* ferroelectric orthorhombic HfO$_{2}$, substitutional W on the Hf site, charge -2, spin 1, about C1 symmetry, nucleus: O with 3 Hf at 2.02 to 2.76 Å and 1 W at 2.09 Å, 2.09 Å from the atom with the most spin: DD-PBE0 on HSE06 geometries (remark: this charge is never the stable one; the electron may be partly the host's own) isotropic hyperfine parameter a for ¹⁷O 1.88 MHz, ¹⁷O dipolar hyperfine coupling T (A∥ = a$_{iso}$ + 2T) 2.56 MHz, quadrupolar coupling constant χ of oxygen-17 -2.59 MHz, integrated spin magnetization in the atom's Voronoi volume 0.069 electrons
* theta-Al$_{2}$O$_{3}$, N-vacancy pair (N$_\text{O}$–V$_\text{Al}$), charge +3, spin 1/2, on the Al site with 4 O at a mean 1.77 Å and the O site with 3 Al at a mean 1.83 Å, about Cs symmetry, nucleus: O with 3 Al at 1.78 to 1.86 Å, 3.75 Å from the atom with the most spin: PBEsol on HSE06 geometries isotropic hyperfine parameter a for ¹⁷O -7.06 MHz, ¹⁷O dipolar hyperfine coupling T (A∥ = a$_{iso}$ + 2T) -2.15 MHz, quadrupolar coupling constant χ of oxygen-17 3.40 MHz, integrated spin magnetization in the atom's Voronoi volume 0.013 electrons
* baddeleyite (ZrO$_{2}$), C-Y pair (C$_\text{O}$–Y$_\text{Zr}$), charge 0, spin 1/2, on the O site with 3 Zr at a mean 2.09 Å, about C1 symmetry, nucleus: O with 3 Zr at 2.04 to 2.15 Å, 2.74 Å from the atom with the most spin: r²SCAN on HSE06 geometries (remark: in a test radical the isotropic part was over 25% off the all-electron value) isotropic hyperfine parameter a for ¹⁷O -10.1 MHz, ¹⁷O dipolar hyperfine coupling T (A∥ = a$_{iso}$ + 2T) -4.17 MHz